TASK predicts that a (001) slab of zirconium disulfide (ZrS2) (thickness ≈ 13 Å) has an ionization potential of 6.05 eV.

DFT-HSE06 predicts that a neutral Co vacancy in a sheet of CoTeMoO6 (36-atom cell) (remark: not the ground state; doubtful) has an ionization potential of 8.34 eV.

DFT-PBEsol gives the (11-20) MgSnCoF6 surface in P312 (5.3 Å thick layer) an ionization potential of 5.29 eV.

DFT-r2SCAN predicts that the (11-20) CaCuSb surface in P63/mmc (6.6 Å thick layer) has an ionization potential of 4.29 eV.

r²SCAN+D3(BJ) predicts that a sheet of Ga2SeS in Pmn21 (2 layers) has an ionization potential of 5.89 eV.

DFT-PBEsol predicts that the (010) surface of Ge5S2SeTe2 in Cm (5.9 Å film) has an ionization potential of 4.82 eV.

DFT-r2SCAN predicts that the (11-20) MgCd2ZnS4 surface in R3m (6.0 Å thick layer) has an ionization potential of 6.24 eV.

DFT-r2SCAN gives a (100) slab of BaCdBiF (~9 Å thick, indexed on the ordered crystal's axes, outermost Bi replaced by P) an ionization potential of 2.50 eV.

HSEsol gives the (100) Ba2CdSb2 surface in Cmc21 (4.9 Å thick layer) an ionization potential of 3.02 eV.

DFT (LDA) gives the (001) surface of Tl2CO3 in C2/m (6.4 Å film) an ionization potential of 5.60 eV.

DFT (LDA) predicts that a sheet of VOF3 in Cmc21 (1 layer) has an ionization potential of 10.22 eV.

optPBE-vdW predicts that the (010) surface of Pb3SSe2 in P21/m (8.5 Å film) has an ionization potential of 4.90 eV.

DFT-r2SCAN predicts that the (11-20) surface of CsKCd2P2 in P-3m1 (8.8 Å film) has an ionization potential of 3.63 eV.

DFT-HSE06 predicts that the (101) surface of Sr2Sb2Te in I4/mmm (16.6 Å film) has an ionization potential of 2.75 eV.

DFT-HSE06 predicts that the (010) CuCd2GaS4 surface in Cm (3.9 Å thick layer) has an ionization potential of 5.92 eV.

DFT-PBEsol gives the (10-11) surface of BaMg2P2O8 in P-3 (4.0 Å film) an ionization potential of 6.43 eV.

DFT-PBEsol gives the (110) BaCaZnAs2 surface in Cmc21 (12.5 Å thick layer) an ionization potential of 2.90 eV.

HSEsol gives the (100) Cs3H2F surface in I4/mmm (6.5 Å thick layer) an ionization potential of 3.24 eV.

r²SCAN+rVV10 gives a (100)-oriented surface of sodium chromate (Na2CrO4) in I-42m (8.3 Å thick layer) an ionization potential of 7.18 eV.

DFT-r2SCAN gives the (010) surface of MgHg2SSe2 in Cmc21 (10.9 Å film) an ionization potential of 5.92 eV.

r²SCAN+rVV10 predicts that the (11-20) NaGeP surface in P63mc (3.6 Å thick layer) has an ionization potential of 3.66 eV.

HISS+SOC predicts that the (001) SrSnF6 surface in Fm-3m (13.1 Å thick layer) has an ionization potential of 11.53 eV.

r²SCAN+D3(BJ)-ATM predicts that a (100)-oriented surface of zinc oxide (ZnO) in Pnma (14.2 Å thick layer) has an ionization potential of 6.06 eV. Experiment gives ZnO (P63mc) an ionisation energy of 7.82 eV (photothreshold).

sX-LDA gives the (010) surface of Ga3Al2P4Sb in Imm2 (7.9 Å film) an ionization potential of 5.14 eV.

DFT (LDA) gives the (010) In3AsS3 surface in Cm (4.0 Å thick layer) (remark: doubtful) an ionization potential of 5.93 eV.

r²SCAN+D3(BJ) gives the (100) ScBiO3 surface in Pnma (11.7 Å thick layer) an ionization potential of 5.73 eV.

rVV10 predicts that a 2D form of Zr4S7Se in Cm (number of layers: 2) has an ionization potential of 6.41 eV.

DFT-PBEsol predicts that the (110) InGaSb2 surface in Pmn21 (8.7 Å thick layer) has an ionization potential of 4.69 eV.

DFT-r2SCAN predicts that the (100) Cd5S2Se3 surface in C2 (4.7 Å thick layer) has an ionization potential of 6.19 eV.

r²SCAN+D3(BJ)-ATM+SOC gives the (110) surface of CaCuAs in I41md (7.2 Å film) an ionization potential of 4.06 eV.

DFT-PBEsol predicts that the (100) Li2SrGeS4 surface in I-42m (9.8 Å thick layer) has an ionization potential of 6.45 eV.

DFT-r2SCAN predicts that the (100) Cd3Hg2SeTe4 surface in Imm2 (6.8 Å thick layer) has an ionization potential of 5.31 eV.